Calculated properties

CuPt-ordered GaAlAs2(11-20), 8.0 Å thick
functional: DFT (LDA)
ionisation energy: 5.27 eV

LaCuOS [P4/nmm], V(La)×, 32-atom supercell at +1% (001) epitaxial strain
functional: DFT-PBEsol
remark: doubtful
total spin moment per cell: 0.063 Bohr magnetons
maximum spin magnetic moment on a single atom: 0.003 Bohr magnetons

HfTiN [Cmmm], (010) surface, 11.2 Å film
functional: AM05
work function Φ: 2.99 eV

BiSbSe3 [C2/m], sheet, 1 layer
functional: revPBE+D3(BJ)
directional harmonic mean hole mass ⟨1/m_h*⟩⁻¹: 0.674 mₑ

Cs2Y2Cd2Te5Se [Amm2]
functional: DFT-PBE
electron effective mass m*: 0.35 mₑ

SnBiSbTe4 [R3m], sheet, 1 layer
functional: HSEsol
remark: doubtful
CBM depth below vacuum: 4.42 eV

W2Mo [I4/mmm], Ta(W), 1 in every 18 substituted
functional: r2SCAN+rVV10
near-Fermi-level density of states (DOS, window half-width ≈ 0.4 eV): 0.489 states/eV per atom

In4P3As [R3m], Ge(As), 1 in every 4 substituted
functional: DFT-PBE
remark: doubtful: the moment doesn't fit the electron count, so bands are partly filled on this k-mesh
calculated energy gap between occupied and unoccupied states: 0.000 eV

Sb2SeTe2, V(Te)× in a sheet, calculated in a cell of 35 atoms
functional: PBE+D3(BJ)
remark: doubtful
CBM depth below vacuum: 4.07 eV

ScAlIn2O6 [R3]
functional: DFT-PBEsol
polycrystalline shear modulus in the Voigt-Reuss-Hill approximation: 77.14 GPa
E_VRH: 203.1 GPa
second-order elastic constant C11: 321.2 GPa
second-order elastic constant C12: 164.4 GPa
second-order elastic constant C13: 116.5 GPa
second-order elastic constant C33: 250.8 GPa

ScCu3In2O6(0 1 0) [C2/m], 9.8 Å thick
functional: DFT-PBEsol
calculated smallest valence-to-conduction band gap at the same k-point: 0.704 eV

CaHF(1 1 0) [F-43m], 5.8 Å thick
functional: SevenNet-l3i5 (machine-learned potential)
surface formation energy: 0.54 J m-2

gamma TiAl(1 1 0), 16.0 Å thick
functional: DFT-r2SCAN
surface formation energy: 1.79 J m-2

Na3I2Br [P-6m2]
functional: DFT-HSE06
calculated smallest valence-to-conduction band gap at the same k-point: 4.280 eV

wurtzite BeO [P63mc], (11-20) surface, 5.4 Å film
functional: DFT-PBEsol
CBM depth below vacuum: 1.46 eV
lab value: BeO (P63mc): electron affinity 1.5 eV

GaSe [C2/m]
functional: DFT (LDA)
directional harmonic mean hole mass ⟨1/m_h*⟩⁻¹: 0.283 mₑ
lab value: GaSe (phase not stated): hole mass 0.5 m_e (density-of-states, approximate value, p-type, Hall constant)

Zr4CuAuSe8 [F-43m]
functional: MACE-MPA-0 (machine-learned potential)
formation energy: -1.07 eV per atom

tetragonal rutile SnO2(0 0 1), 8.0 Å thick
functional: DFT (LDA)
CBM depth below vacuum: 6.26 eV
lab value: SnO2 (P42/mnm): electron affinity 4.8 eV

SiSn(0001) [P-6m2], H-terminated 7.0 Å slab
functional: DFT-r2SCAN
distance between the slab's top and bottom atomic planes, not counting H: 4.090 Å
d_min (non-H atoms only): 2.367 Å

K2PtC2 [P-3m1]
functional: PET-OMat-S (machine-learned potential)
formation energy: -0.15 eV per atom

B33 ZrNi(0 0 1) [Cmcm], 8.1 Å thick
functional: DFT-PBEsol
near-Fermi-level density of states (DOS, window half-width ≈ 0.2 eV): 0.935 states/eV per atom

LiCuS [P63/mmc]
functional: DFT-r2SCAN
cell volume per atom: 14.8 Å³/atom

4H-CdI2 [P63mc], S substituting for I (site 1 of 2), 1 in 16
functional: MACE-MPA-0+D3(BJ) (machine-learned potential)
substitution energy: 1.29 eV

InGaAsSb(11-20) [R3m], 8.8 Å thick
functional: DFT-PBE
CBM depth below vacuum: 4.01 eV

In, film, in (110) orientation,, thickness t ≈ 15 Å
functional: DFT-PBEsol
near-Fermi-level density of states (DOS, window half-width ≈ 0.2 eV): 0.443 states/eV per atom

HgZnSeTe [P3m1]
functional: PET-OMAD-S (machine-learned potential)
remark: without LO-TO splitting
ω_max(Γ): 205 cm^-1

YAlO3, (11-20) film, about 11 Å thick
functional: HSE06@PBE
calculated smallest valence-to-conduction band gap at the same k-point: 5.654 eV

Nb2MoW3 [P3m1]
functional: SCAN
near-Fermi-level density of states (DOS, window half-width ≈ 0.4 eV): 0.482 states/eV per atom

PdNi3, film, in (110) orientation,, thickness ≈ 8 Å, indexed as {111} in the underlying cubic cell
functional: DFT-PBE
work function Φ: 5.06 eV

CuAl6(1 0 0) [C2/m], 4.4 Å thick
functional: EAM (force field)
surface formation energy: 1.14 J m-2

GaAlAsSb [R3m]
functional: DFT (LDA)
lowest q = 0 optical phonon frequency ν_opt (minus sign if imaginary): 57.11 cm^-1

HgGeNAs [P3m1], (11-20) surface, 3.9 Å film
functional: TPSS
ionisation energy: 5.20 eV